Sr2PdPtN2 [#47] was studied in r2SCAN, where its ωp equals 4.41 eV, its RMS Fermi velocity equals 6.19 ×10⁵ m/s, its ρ0λ product equals 16.3 ×10⁻¹⁶ Ω m², its lowest plasma frequency ωp equals 0.76 eV, its largest principal plasma frequency equals 5.90 eV and its figure of merit ρλ along the optimal transport axis equals 10.9 ×10⁻¹⁶ Ω m².

Within HSE06, C10H8N4O14SYb2 [#15] is found to have a calculated minimum vertical gap between the valence and conduction bands of 3.96 eV.

Within r²SCAN+rVV10, Zr4PTe4 [C2/m] is found to have a mean Bader basin volume V_Bader of Zr of 15.2 Å³, a mean Bader basin volume V_Bader of P of 23.9 Å³ and a mean Bader basin volume V_Bader of Te of 35.9 Å³.

Mn2Te3 [#193] was studied in r2SCAN, where its ωp equals 2.64 eV, its RMS Fermi velocity equals 4.86 ×10⁵ m/s, its ρ0λ product equals 37.0 ×10⁻¹⁶ Ω m², its lowest plasma frequency ωp equals 2.41 eV, its largest principal plasma frequency equals 3.06 eV and its figure of merit ρλ along the optimal transport axis equals 28.8 ×10⁻¹⁶ Ω m².

Within r2SCAN, RbKAgF6 [#8] is found to have a VB1–VB2 splitting in the spin channel of the VBM of 0.94 eV.

K2SnP2 [#72] was studied in r²SCAN+rVV10, where its hull distance equals 37 meV/atom, its cohesive energy (E_coh) equals 2.96 eV atom⁻¹, its calculated density equals 2.79 g/cm^3 and its E_form (SOC) equals -0.474 eV atom⁻¹.

BaYAgSeS2 [#63] was studied in r²SCAN+rVV10 (remark: elastically unstable), where its calculated density equals 5.24 g/cm^3.

Within r²SCAN shifted to the HSE06 gap, CaCuGe2O6 [#14] is found to have a 589 nm refractive index for polarization 39° off the c-axis of 1.80, a n (E ∥ b, λ = 589 nm) of 1.82 and a 589 nm refractive index along an indicatrix axis inclined at 25° to a of 1.85.

Within r²SCAN shifted to the HSE06 gap, Ag5Rh2F12 [#12] is found to have a long-wavelength limit of the optical refractive index n∞ of 2.04, a clamped-ion dielectric permittivity ε(∞) of 4.16, a real refractive index (589 nm) of 2.10, an optical anisotropy Δn in the long-wavelength limit of 0.330, a birefringence (λ = 589 nm) of 1.827 and a direct absorption onset at α = 1 μm⁻¹ of 1.93 eV.

Within r²SCAN+U+rVV10, Pb2MnBr6 [#12] is found to have a NN Mn–Br separation of 2.69 Å and a NN Pb–Br separation of 2.91 Å.

PuVF6 [#12] was studied in r²SCAN+U, where its Pu magnetic moment equals 4.39 μ_B and its V magnetic moment equals 1.56 μ_B.

CuAu2Zn [#119] was studied in r2SCAN, where its real part of the relative permittivity at 633 nm equals -14 and its Im(ε) at 633 nm equals 5.0.

Within r2SCAN, Tl2PbCr2O8 [#166] is found to have an electron DOS effective mass of 4.0 m₀, an effective density of states in the conduction band at 300 K of 2e+20 cm^-3, a gap to the next-higher conduction band of 0.00 eV, an effective mass of holes of 2.2 m₀, a hole DOS mass mdh of 6.3 m₀ and an effective density of states in the valence band at 300 K of 4e+20 cm^-3.

Within r2SCAN, Mg3Ag2Au4 [C2/c] is found to have a DOS(EF) of 0.26 per eV per atom.

Within r²SCAN+rVV10, CaMg5(CO3)(PO4)3(OH) [#2] is found to have an effective mass of holes at an angle of 11° to [11−1] of 12 m₀ and an effective mass of holes at 26° to the bc-plane normal of 31 m₀.

Within r2SCAN, AgAl8 [#139] is found to have an ε″ (interband, 3 eV) of 9.5 and an ε″ (interband, 5 eV) of 1.9.